{"formula": "a regular Zn atom (as a self-trapping site) near the interface of amorphous Al2O3 on amorphous InGaZn4O7", "case": "3.5 Å into the amorphous InGaZn4O7 from interface 2, at a site bonded to 4 O", "xc": "HSE", "remark": "one site in one model; shallow levels aren't counted", "Fermi-level-independent charge state in the band gap of amorphous InGaZn₄O₇ [e]": 0.00}
{"formula": "hexagonal La₂O₃", "case": "germanium substitutional on lanthanum next to a nitrogen substitutional on oxygen (Ge_La–N_O), charge +1, spin 1/2, on the O site with 4 La at a mean 2.39 Å, about C1 symmetry, nucleus: La with 7 O at 2.34 to 2.88 Å and 1 N at 3.04 Å, 3.04 Å from the atom with the most spin", "xc": "HSE", "remark": "this charge is never the stable one; the isotropic part lacks core polarization", "smallest-magnitude principal value of the ¹³⁹La hyperfine tensor [MHz]": -11.4, "intermediate-magnitude principal value of the ¹³⁹La hyperfine tensor [MHz]": -12.0, "lanthanum-139 principal hyperfine constant Azz (largest in magnitude) [MHz]": -12.6}
{"formula": "hydroxylated α-Al2O3(0001), with 15.3 bridging OH per nm²", "case": "N atom (in C2H7NSi; bonded to 2 C and Si; accepting an H bond from O) of the adsorbed product of the step O-H* + O-SiH(NMe2)2* → (O)2SiH(NMe2)* + HNMe2 (earlier: SiH(NMe2)3 binds at O-H and loses NMe2 as HNMe2), coverage 0.73 per nm²", "xc": "r2SCAN+rVV10", "remark": "the product may have lower forms", "N-C bond length (min) [Å]": 1.45, "length of the longest nitrogen–carbon bond [Å]": 1.46, "N–Si bond length [Å]": 1.79, "accepted H-bond length (H···acceptor, O donor) [Å]": 1.71, "height h above the top non-H atom of the adsorbate-free slab [Å]": 2.1}
{"formula": "CH₃CH(CH₃)NC(CH₂)NCH(CH₃)CH₃ on Al/Cu-terminated η2-CuAl(001) (axis setting b < c < a)", "xc": "rev-vdW-DF2", "total net Bader charge summed over the adsorbate atoms [e]": -1.60, "ΔΦ upon adsorption (1 adsorbate per 1.48 nm²) [eV]": -0.55, "highest harmonic vibrational frequency of the adsorbate [1/cm]": 3112}
{"formula": "freestanding (101)-oriented tetragonal Hf₀.₅Zr₀.₅O₂ (P42/nmc) thin film with a thickness of 6 cation layers", "case": "hkl w.r.t. the 3.6 × 3.6 × 5.2 Å cell, planes alternately Hf and Zr, clean surfaces, 1 Ca_Hf and 1 V_O in a 45 Å² lateral cell, dopants at the film centre", "xc": "r2SCAN+rVV10", "remark": "not checked against measurements; the doped film is only metastable", "mean change on doping in the bond vectors of cation layer 1, counted from the surface, mean of both faces [Å]": 0.21, "mean change on doping in the bond vectors of cation layer 2, counted from the surface, mean of both faces [Å]": 0.29, "mean change on doping in the bond vectors of cation layer 3, counted from the surface, mean of both faces [Å]": 0.27}
{"formula": "2H-WSe₂", "sg": "P6₃/mmc", "case": "nitrogen substitutional on selenium next to a phosphorus substitutional on selenium (N_Se–P_Se), 2H polytype, at the measured lattice, charge 0, C1 symmetry, local vibrational mode: the 7th highest of 7, mostly of atoms other than the defect's N and P, in a phonon gap", "xc": "r²SCAN", "remark": "its lab check passed, but had no case like this", "harmonic wavenumber ν̃ [1/cm]": 164}
{"formula": "additional lanthanum atom in the amorphous Na₂Si₂O₅ matrix", "case": "q = +3, EF = Eg/2 above the VBM, average of the lowest-energy sites of all cells", "xc": "DD-PBE0 on r2SCAN geometries", "remark": "not checked against measurements; a learned potential made the glass", "insertion energy relative to an isolated La atom [eV]": -10.04}
{"formula": "reaction of IrH₃F₃ with H₂ to form IrH₄F₂ and HF in the gas phase", "xc": "PW6B95-D3(BJ)//ωB97X-D3(BJ)", "remark": "the same calculation in ωB97M-V missed its lab check on transition metals' reaction enthalpies; a species has a lower, rearranged form; strong spin-orbit coupling is left out; a species is a high-lying quartet, not what would really form", "ΔHr(T = 298 K) [kJ/mol]": -15.6}
{"formula": "the reaction CH3OH* → CH3O* + H* on Mo(321) precovered with 9.0 CO per nm²", "case": "1.11 nm² cell", "xc": "harmonic transition-state theory on r2SCAN+rVV10//rev-vdW-DF2", "remark": "the same calculation in rev-vdW-DF2 missed its lab check on clean surfaces' barriers; the layer has a lower arrangement that the search missed; the layer rearranges into a higher form than its reference, and a lower one may exist; the search may have missed a lower arrangement of the layer; any barrier to entering the layer is left out", "log10 of the reactive sticking probability at 300 °C, assuming no blocking by the layer": -0.1}
{"formula": "bare monoclinic ZrO2(001)", "case": "C atom (in C2H5S; bonded to 3 H and C) of reacted EtSH (split into C2H5S (on Zr) and H (on O)), coverage 0.93 per nm²", "xc": "HSE06 ΔSCF on r2SCAN+rVV10 geometries", "remark": "not checked against measurements; the surface is metastable, as it has a lower form; other products may be lower", "Eb(C 1s) − Eb(1s of C bonded to 3 H and C in gaseous EtSH) [eV]": -0.95}
{"formula": "amorphous oxide with a metal composition of In:Ga:Zn = 2:3:1", "case": "O atom (bonded to 1 In and 2 Ga at 1.82 to 2.27 Å), quenched structure 6, no defects", "xc": "HSE06 on r2SCAN geometries", "remark": "such values missed their lab check; a learned potential made the glass", "NQCC C_Q for ¹⁷O [MHz]": -4.34}
{"formula": "alpha-quartz SiO2", "sg": "P3221", "case": "P on Si's site next to a vacancy of Si, net spin 1 μB at charge 0 and 0 μB at charge -1, in a metastable form at charge -1", "xc": "HISS", "remark": "one vibration describes it poorly; such values missed their lab check", "Huang–Rhys S of the final charge state 0 after a vertical transition at the geometry of charge state -1": 60, "effective vibrational quantum ħΩ at charge 0 along the generalized coordinate Q between charge states 0 and -1 [meV]": 32, "Huang–Rhys S of the final charge state -1 after a vertical transition at the geometry of charge state 0": 47, "effective vibrational quantum ħΩ at charge -1 along the generalized coordinate Q between charge states 0 and -1 [meV]": 46, "PL FWHM (0 K, hole capture, initial charge -1) [eV]": 0.64}